MgCdSSe (P3m1), Sb substituting for S (site 3 of 3), 1 in 9 / r²SCAN / substitution energy: 3.60 eV
tetragonal Al₅Pd (#140) / AM05 / D(E) averaged from about 0.4 eV below to about 0.4 eV above E_F: 0.275 states/eV per atom
In5Al2Sb7 (P1), neutral In vacancy (site 3 of 3), 42-atom cell, from the pure elements / HSE (remark: doubtful: it includes the strain energy of another functional's geometry) / formation energy: 3.35 eV
monoclinic TaVC₂(100) surface (#12), 19.4 Å film / TM / D(E) averaged from about 0.2 eV below to about 0.2 eV above E_F: 0.414 states/eV per atom
tetragonal CoRuHfSc(110) surface (#99), 8.9 Å film / MACE-MPA-0 (machine-learned potential) / surface energy per unit area: 1.87 J m⁻²
tetragonal ordered Sc₀.₅In₀.₅N (#99) / WC / computed largest E_g near the Fermi energy: 0.368 eV / computed energy separation between the highest filled and lowest empty states: 0.368 eV
double perovskite NbLuSr₂O₆(010) surface, 8.7 Å film / r²SCAN / surface energy per unit area: 1.27 J m⁻²
monoclinic SnIn₅Se₆ (#8), middle pair / PET-OMAD-S (machine-learned potential) / pair binding energy (negative = bound): -0.081 eV
monoclinic NiIrO₄(001) surface (#13), 10.0 Å film / HSE / VBM depth below vacuum: 6.73 eV
Ga₃Pt₂Sc₃, (101̄0)-cut slab, about 12 Å thick (on the ordered crystal's own axes) / GGA-PBEsol / lattice parameter along the a axis: 3.330 Å / b-axis lattice constant: 7.032 Å / mean distance to the closest neighbouring atom: 2.683 Å / out-of-plane distance between the outermost atoms: 10.44 Å
monoclinic Cu₂La₂O₅(100) surface (#12), 6.1 Å film / OFR2 (remark: doubtful) / electron work function: 4.21 eV
monoclinic Pt₂Sn₃S₁₀ (#12), two-dimensional (2D) nanosheet, 1 layer / HISS / CBM depth below vacuum: 4.48 eV
tetragonal AgSrO₂ (#123) / HSEsol / volume: 14.3 Å³ per atom
LiIrF6 (R-3), Mg substituting for Li, 1 in 4 / r2SCAN+D3(BJ) / net magnetic moment of the simulation cell (spin only): 7 μB / maximum atom-resolved spin moment: 1.036 μB
orthorhombic MnSr₃N₃ (#63), platinum incorporated on the manganese sublattice, 1 in 4 / AM05 / computed energy separation between the highest filled and lowest empty states: 0.000 eV
Al₃Mn₄, (001)-cut slab, about 10 Å thick ({100} on the underlying cubic axes), with Ga for the outermost Al / PBEsol+DMFT / computed band gap: 0.00 eV
orthorhombic InNiSr (#62) / r²SCAN / volume: 23.2 Å³ per atom
tetragonal AlMn (#123), lead incorporated on the aluminum sublattice, 1 in 16 / GGA-PBEsol / D(E) averaged from about 0.4 eV below to about 0.4 eV above E_F: 0.589 states/eV per atom / spin polarisation of the electronic states near the Fermi level: -40.65 % / net magnetic moment of the simulation cell (spin only): 36.59 μB / maximum atom-resolved spin moment: 2.336 μB
tetragonal Ga₂Se₂Te (#109) / SG4 / E_f: -0.46 eV per atom
rhombohedral In₂CdGeO₆ (#146), neutral neon interstitial, 40-atom cell, from the pure elements / WC (remark: doubtful: it includes the strain energy of another functional's geometry) / formation energy: 2.27 eV
monoclinic SnGe₅Se₃Te₂S (#8) / PET-OMat-S (machine-learned potential) / isotropic shear modulus μ (Hill approximation): 17.64 GPa / Hill-averaged Young's modulus: 44.33 GPa / max. Γ phonon freq. (computed cell): 232.6 cm⁻¹ / energy relative to the composition-weighted average of SnGe₅Se₃Te₃ and SnGe₅Se₃S₃ in their Cm forms: 5.600 meV/atom / Poisson's ratio ν_H in the Hill approximation: 0.257 / v_L (polycrystal): 3.170 km s⁻¹
orthorhombic NbVO₄ (#60) / GGA-PBEsol / net magnetic moment μ: 0.33 Bohr magnetons per atom
trigonal VMnCsCl₆(112̄0) surface (#149), 6.3 Å film / r2SCAN+rVV10 / net magnetic moment μ: 0.78 Bohr magnetons per atom
tetragonal Pd₈W (#139) / GGA-PBEsol / E_f: -0.14 eV per atom
tetragonal Ru₂BaBP (#107) / PET-OMAD-S (machine-learned potential) / E_f: -0.63 eV per atom
monoclinic PbSn₇Pd₇ (#6) / r²SCAN / average distance from Sn to its 5 nearest neighbors: 2.772 Å
LiFeTi2O6 (R3) / r2SCAN+rVV10 (remark: not the ground state) / maximum atom-resolved spin moment: 4.017 μB
hexagonal TlBa₂PCl₂(112̄0) surface (#187), 4.4 Å film / LDA (remark: doubtful: it includes the strain energy of another functional's geometry) / surface energy per unit area: 0.39 J m⁻²
hexagonal LuFrS₂ (#194) / DSH / computed largest E_g near the Fermi energy: 3.555 eV / computed energy separation between the highest filled and lowest empty states: 3.555 eV
monoclinic Zn₂CdTe₃ (#9), thallium incorporated on the cadmium sublattice, 1 in 6 / HSE (remark: doubtful: it includes the strain energy of another functional's geometry) / substitution energy: 1.49 eV
monoclinic Ga₆InP₃Sb₄ (#8), neutral phosphorus monovacancy (site 1 of 3), 42-atom cell, from the pure elements / PET-OMAD-S (machine-learned potential) / formation energy: 2.60 eV
monoclinic Mo₂Zn₃O₉ (#11) / DD-r2SCANH / computed largest E_g near the Fermi energy: 6.223 eV / computed energy separation between the highest filled and lowest empty states: 6.223 eV